Crystal, Space group, Case, Functional, Remark, Result
amorphous indium gallium zinc oxide with an atomic ratio of In:Ga:Zn = 3:1:1, -, "O atom (bonded to 2 In, 1 Ga and 1 Zn; 3.48 Å from the defect) at interstitial H (charge +1; as a hydroxyl; nearest metals Zn at 2.5 Å, In at 2.7 Å, Zn at 2.7 Å, In at 2.8 Å and Zn at 2.8 Å)", r²SCAN, such values missed their lab check; a learned potential made the glass, C_Q(¹⁷O) 1.51 MHz; EFG tensor asymmetry 0.58
amorphous Ga-Zn oxide (Ga:Zn = 1:1), -, "O atom (bonded to 3 Ga; 2.78 Å from the defect) at interstitial H (charge +1; as a hydroxyl; nearest metals Ga at 2.4 Å, Ga at 2.5 Å, Ga at 2.5 Å, Zn at 2.6 Å and Zn at 2.7 Å)", HSE06 on r²SCAN geometries, such values missed their lab check; a learned potential made the glass, C_Q(¹⁷O) 4.57 MHz
isolated neutral Nb–Cs atom pair, -, "lowest electronic state found, classical scattering by the repulsive part of the potential, by centre-of-mass energy", scalar-relativistic ωB97M-V, not checked against measurements, diffusion cross-section Q⁽¹⁾ at E = 100 eV 5.81 Å²; diffusion cross-section Q⁽¹⁾ at E = 300 eV 3.63 Å²; diffusion cross-section Q⁽¹⁾ at E = 1000 eV 1.95 Å²; diffusion cross-section Q⁽¹⁾ at E = 3000 eV 1.05 Å²
gaseous ZrHCl3⁺, -, "doublet, rearranged, cation of: trichlorohydridozirconium", ωB97X-D3(BJ), -, minimum Cl atomic spin population (Hirshfeld) 0.01; maximum Hirshfeld spin population on a single Cl atom 0.03
the gas-phase reaction V(NEtMe)4 + NH3 → V(NH2)(NEtMe)3 + HNEtMe, -, -, PBE0-D3(BJ), not checked against measurements; the barrier from the reactants' complex may be much higher, "one-step activation enthalpy at 298 K relative to the separated reactants 62.0 kJ mol⁻¹; ΔS‡ (298 K, 1 bar), one step, relative to separated reactants -190 J/(mol K)"
Ti(0001) with its terrace covered by 5.1 Cl per nm², -, "etch step *TiCl2 + *Cl → TiCl3(g) (the Ti is an adatom, and takes Cl from the terrace), 1.19 nm² cell", r²SCAN+rVV10, not checked against measurements; r2SCAN+rVV10's magnetism here may be an artefact; the product is barely a minimum, "energy of reaction to the adsorbed products, desorption energy not included 0.23 eV"
Co–ligand bond breaking in Co(CH3N(CH3)CH2CHN(CH3)CH3)Cl2* to produce CoCl2* + CH3N(CH3)CH2CHN(CH3)CH3* on the Al/Co-terminated CoAl(110) slab, -, -, optB88-vdW//rev-vdW-DF2, "the same calculation in rev-vdW-DF2 missed its lab check; the barrier may be far too high, as the path may not begin at the reactant's lowest pose", Ea from the adsorbed reactant 0.97 eV
gas-phase dissociative ionization e⁻ + Hf(NMe2)(OMe) → Hf(OMe)⁺ + NMe2 + 2 e⁻, -, -, r²SCAN-D4//ωB97X-D3(BJ), not checked against measurements, thermochemical threshold at 0 K 9.68 eV
wurtzite AlN with compensating vacancies on 4.17% of the cation sites and compensating vacancies on 4.17% of the N sites, -, "stress-free, Al46N46 cell", r²SCAN+rVV10, -, average Born dynamical charge of Al transverse to the c axis 2.49 e; mean Z*33 of Al (3 ∥ c) 2.63 e; average Born dynamical charge of N transverse to the c axis -2.49 e; mean Z*33 of N (3 ∥ c) -2.63 e
zincite (ZnO), -, "Cu_Zn-N_O complex, charge +2, spin 1, about Cs symmetry, nucleus: O with 4 Zn at 1.94 to 1.97 Å, 2.89 Å from the atom with the most spin, mean of 2 alike", HSE06, -, smallest-magnitude principal value of the ¹⁷O hyperfine tensor -0.67 MHz; ¹⁷O principal hyperfine coupling constant (middle by magnitude) -0.72 MHz; ¹⁷O HFC principal value Aii (greatest in magnitude) -4.04 MHz; core contribution to the ¹⁷O Fermi contact term 0.76 MHz
TiRuGe, Ima2, "r2SCAN structure, axes c < a < b", r²SCAN, -, "a-axis ρ₀λ figure of merit in the constant-mean-free-path approximation 24.0 ×10⁻¹⁶ Ω m²; ρ₀λ product along b (constant mean free path approximation) 84.5 ×10⁻¹⁶ Ω m²; ρλ along the c axis at constant λ 59.0 ×10⁻¹⁶ Ω m²; ρ×λ figure of merit (constant mean free path, from the isotropic average of the conductivity tensor) 42.6 ×10⁻¹⁶ Ω m²"
"a rearranged form of amorphous InGaZnO4 with OH, after adsorbing 5.2 HF per nm²", -, 1.16 nm² cell, HSE06//r²SCAN+rVV10, "a rebuilt layer, which a real surface needn't reach; one patch of a glass that a learned potential made", "change in vacuum level on surface modification, aligned to the potential in the slab interior 0.87 eV"
isolated neutral B–Ni atom pair, -, "lowest electronic state found, spin-unrestricted", scalar-relativistic Hartree-Fock, unlike r2SCAN's, difference between the numbers of majority- and minority-spin electrons at 0.6 Å 3
Si-I, -, "point defect Zn_Si, net spin 1 μB at charge -1 and 0 μB at charge -2", DD-r²SCAN, this level is far from its measurements; such values missed their lab check, full width at half maximum of the emission band at 0 K for electron capture at charge -1 0.15 eV
clean W(110), -, "tetrakis(dimethylamido)hafnium adsorbed on a full inhibitor layer of trimethoxy(phenyl)silane (bound by SiPh(OMe)3 → SiC9H13O3* + ½ H2; 1.3 per nm²), 1.48 nm² cell", transition-state theory on optB88-vdW//r²SCAN+rVV10, not checked against measurements; with estimated vibrations, "Ea(molecular desorption, 250 °C) in the Arrhenius rate law 1.19 eV; log10 of the molecular desorption rate constant in s⁻¹ at 150 °C 4.9; log10 of the molecular desorption rate constant in s⁻¹ at 250 °C 7.7; log10 of the molecular desorption rate constant in s⁻¹ at 350 °C 9.5"
NbRh3, P63/mmc, r2SCAN structure, HSE06 + Boltzmann transport with a constant mean free path, not checked against measurements, "transverse orbital magnetoresistance ratio averaged over three axes for field times mean free path of 100 T nm 2.2 %; transverse orbital magnetoresistance ratio averaged over three axes for field times mean free path of 1000 T nm 33 %; orbital contribution to the longitudinal magnetoresistance at Bλ = 100 T nm, averaged over x, y and z 0.43 %; orbital contribution to the longitudinal magnetoresistance at Bλ = 1000 T nm, averaged over x, y and z 5.5 %"